Calculated properties

Crystal & Symmetry & System & Method & Remark & Result \\
\hline
Ru & P63/mmc & Ca on Ru's site at the top of the slip by 1/3[-12-10] on (10-10) & r2SCAN & not checked against measurements & E$_{seg}$ at the site nearest the fault plane, negative for binding -1.279 eV \\
SnI$_2$⁻ + I dissociation channel of isolated SnI$_3$⁻ & - & - & ωB97M-V//ωB97X-D3(BJ) & not checked against measurements & energy change on dissociation at 0 K 2.93 eV \\
the aqueous reaction H2O + Si(OH)3(OSi(OH)2(OSi(OH)3)) → Si(OH)4 + Si(OH)3(OSi(OH)3) & - & undissociated molecules at 1 mol/L in pure water, no explicit solvent & r2SCAN-D4/SMD//B3LYP-D4 & checked against only a few measurements & ΔG of reaction (25 °C) 8.0 kJ/mol \\
the gas-phase reaction Sn(iPr)4 → SnH(iPr)3 + propene & - & - & transition-state theory on ωB97M(2)//PBE0-D3(BJ) & not checked against measurements & base-10 logarithm of the high-pressure limiting rate constant (in s⁻¹) at 200 °C -22.1; base-10 logarithm of the high-pressure limiting rate constant (in s⁻¹) at 300 °C -15.9; base-10 logarithm of the high-pressure limiting rate constant (in s⁻¹) at 400 °C -11.5 \\
Ni–CH$_2$CHCH$_2$ bond cleavage in adsorbed Ni(CH$_2$CHCH$_2$), giving Ni* + CH$_2$CHCH$_2$*, on Ni/Si-terminated NiSi(111) & - & - & harmonic transition-state theory on RPBE//rev-vdW-DF2 & the saddle has no imaginary mode on a rigid slab & log10 of the rate constant of the forward reaction in s⁻¹ at 200 °C 1.2; log10 of the rate constant of the forward reaction in s⁻¹ at 300 °C 3.1; log10 of the rate constant of the forward reaction in s⁻¹ at 400 °C 4.5; log10 of the reverse rate constant in s⁻¹ at 300 °C, per site at unit coverages -0.1 \\
rock-salt ZrN & - & after r2SCAN structural relaxation & r2SCAN & - & ρλ at constant λ 6.69 ×10⁻¹⁶ Ω m² \\
amorphous Ta2O5 with 4.7 OH per nm² & - & reaction HfCl4 → HfCl3* + Cl*, 1.27 nm² cell & optB88-vdW//r2SCAN+rVV10 & not checked against measurements; one patch of a glass that a learned potential made; the slab has a lower form & final-state energy with products adsorbed, relative to reactants at infinite separation -1.93 eV \\
gas-phase conversion of SiHCl$_3$ to SiCl$_3$OCH$_3$ via protonolysis by CH$_3$OH with release of H$_2$ & - & - & PW6B95-D3(BJ)//ωB97X-D3(BJ) & - & reaction enthalpy ΔH$_r$ (298 K) -104.0 kJ/mol \\
a-InGaZnO$_4$ & - & In atom (neighbours O at 2.11, 2.16, 2.17, 2.19 and 2.30 Å; nearest metal Zn at 3.09 Å), melt-quench model no. 7, without defects & r2SCAN & not checked against measurements; a learned potential made the glass & In 1s BE shift (initial state only) vs. mean In BE of the defect-free film 0.66 eV \\
Re(0001) with adsorbed AlCl3 and no other surface species or termination layer & - & not dissociated, surface concentration 0.95E14 cm-2 & r2SCAN+rVV10 in VASP & this method missed its lab check & ΔE$_{ads}$ relative to ½ Al$_2$Cl$_6$(g) -1.90 eV \\
Mo & No. 229 & stretched along [111], otherwise unconstrained & RPBE & not checked against measurements; in r2SCAN an instability sets in before the peak & ε$_{eng}$ at peak tensile stress 22.5 % \\
Li + Fe system (two neutral atoms in free space) & - & lowest potential curve found, separated-atom asymptote set to zero & scalar-relativistic PBE0 & not checked against measurements & E$_{int}$ at R = 1.3 Å 3.865 eV; E$_{int}$ at R = 1.4 Å 2.559 eV; E$_{int}$ at R = 1.5 Å 1.615 eV; E$_{int}$ at R = 1.6 Å 0.908 eV; E$_{int}$ at R = 1.8 Å -0.024 eV; E$_{int}$ at R = 2 Å -0.512 eV \\
gas-phase dissociative electron attachment e⁻ + MoCp(OH) → Mo(OH) + Cp⁻ & - & - & B2GP-PLYP-D3(BJ)//ωB97X-D3(BJ) & not checked against measurements & thermodynamic threshold (T = 0 K) 2.52 eV \\
the reaction Si3H8* → SiH3SiH2* + SiH3* on Si-terminated NiSi2(111) & - & - & harmonic transition-state theory on RPBE//rev-vdW-DF2 & - & log10 of the reverse rate constant in s⁻¹ at 300 °C, per site at unit coverages -5.1; log10 of the probability of reaction per surface impingement from the gas at 300 °C -16.4 \\
one added water molecule (whole or as two hydroxyls) in amorphous In-Zn oxide (In:Zn = 1:2) & - & Fermi level at the conduction band minimum, against water vapour & HISS & a learned potential made the glass; not checked against measurements, and a related check on crystals missed; without dispersion & standard deviation over sites beside voids of the formation energy (charge 0, as two hydroxyls) 0.40 eV; standard deviation over sites beside voids of the formation energy (charge 0, as a whole molecule) 0.32 eV \\
chlorine-covered Si(001) with a (2×1) reconstruction & - & reaction AsH3(g) + Cl* → AsH2* + HCl(g) (exchange with a surface group; the two bonds swap partners) at a surface Ge atom next to Si, simulation cell of area 2.36 nm² & HSE06-D3(BJ)//r2SCAN+rVV10 with a CCSD(T) cluster correction & not checked against measurements & E(pre-reaction complex) − E(surface) − E(gas-phase reactant) -0.18 eV; reaction energy from separated reactants to separated products -0.12 eV; net energy change for adsorption plus surface reaction, starting from separated reactants and excluding product desorption 0.07 eV \\
(01$\bar{1}$2) facet of InF$_3$ & - & reaction In(Me2amd)2* + F* → In vacancy + InF(Me2amd)2(g) (Me2amd = N,N'-dimethylacetamidinate) at a top In atom (originally bonded to 6 F), cell area 1.17 nm² & rev-vdW-DF2//r2SCAN+rVV10 & not checked against measurements; a state may be metastable & ΔE$_{des}$ of the etch product 3.44 eV \\
near-interface Si dangling bond (back bonds: 2 N, 1 O) in Si$_4$O$_5$N$_2$ on Si(001) & - & 1.9 Å into the amorphous Si4O5N2 from interface 1, total charge 0, reaction: Si-H + H2O → Si-OH + H2 & r2SCAN+rVV10 & one path at one site in one model; not checked against measurements & initial state (IS) energy with the noninteracting neutral passivated defect and H$_2$O gas molecule as the reference -0.57 eV; saddle-point energy measured from the neutral passivated site and a gas-phase H$_2$O molecule at infinite separation 1.24 eV; E$_{final}$ − [E(isolated neutral passivated site) + E(H$_2$O, gas)] -1.17 eV \\
H⁻ formation from gaseous NHBr by electron-induced ion-pair dissociation, leaving NBr⁺ & - & - & CCSD(T)//ωB97X-D3(BJ) & not checked against measurements & thermodynamic threshold (T = 0 K) 13.03 eV \\
PdGe & No. 62 & [010](101) slip, slip between adjacent atomic layers 1.60 Å apart, cell setting with b < a < c & LDA on r2SCAN geometries & not checked against measurements & unstable SFE with out-of-plane relaxation only 1038 mJ/m² \\
CoSi(100) slab with one Sn atom substituted at the Co site 0.9 Å below its Co/Si-terminated surface & - & Sn displaced from the lattice site after relaxation & BEEF-vdW on rescaled rev-vdW-DF2 geometries & the same calculation in rev-vdW-DF2 missed its lab check on pure metals; the clean slab may be magnetic & substitution energy (Sn taken from solid α-Sn, Co returned to ferromagnetic solid Co) 0.53 eV \\
amorphous SiO$_2$ after drying, with 1.4 free OH/nm² and exposed, strained Si centers & - & surface O atom (bonded to H and Si, and to Zr of the adsorbate; 0.3 Å below the adsorbate-free surface's top heavy atom) beside intact adsorbed ZrCl4, areal coverage of 0.69 per square nanometer & r2SCAN+rVV10 & one small patch, and a learned potential made the glass; the surface is metastable, as it has a lower form; at best metastable, as a reacted form is lower & O–H bond length 0.97 Å; O–Si bond length 1.66 Å; O–Zr(ads) bond length 2.35 Å \\
otherwise H-passivated Ge(001)-2×1 surface & - & reaction Cl* + H* → HCl(g) (recombinative desorption) at the two atoms of one dimer (Ge-Cl and Sn-H), surface supercell of 2.56 nm² & rev-vdW-DF2//r2SCAN+rVV10 & r2SCAN+rVV10 missed its lab check on barriers & energy barrier 1.28 eV; energy barrier of the reverse surface reaction, from adsorbed products 0.18 eV; energetic span of the reaction path, desorption included (largest rise from any state to a later one) 1.34 eV \\
the gas-phase reaction Cd(OEt)2 → CdH(OEt) + MeCHO & - & - & transition-state theory on PBE0-D3(BJ) & not checked against measurements & base-10 logarithm of the high-pressure limiting rate constant (in s⁻¹) at 200 °C -1.9; base-10 logarithm of the high-pressure limiting rate constant (in s⁻¹) at 300 °C 0.7; base-10 logarithm of the high-pressure limiting rate constant (in s⁻¹) at 400 °C 2.6 \\